{"compound": "cubic Y2O3", "space_group": "Ia-3", "system": "N on O's site next to a vacancy of O, charge +2, spin 1/2, about C1 symmetry", "method": "r2SCAN on HSE06 geometries", "total net spin on nitrogen atoms [electrons]": 0.85, "total net spin on oxygen atoms [electrons]": 0.12, "total net spin on yttrium atoms [electrons]": 0.03}
{"compound": "an extra C atom in amorphous Al60Ti40", "system": "mean over cells, no tunneling", "method": "PBEsol + harmonic transition-state theory on rescaled r2SCAN geometries and vibrations", "remark": "not checked against measurements; for H in metallic glasses such barriers are mostly above the measured ones; a learned potential made the glass; may be off by several orders of magnitude", "log₁₀(D/m² s⁻¹) at 25 °C": -40.9, "log₁₀(D/m² s⁻¹) at 100 °C": -34.0, "log₁₀(D/m² s⁻¹) at 400 °C": -21.7}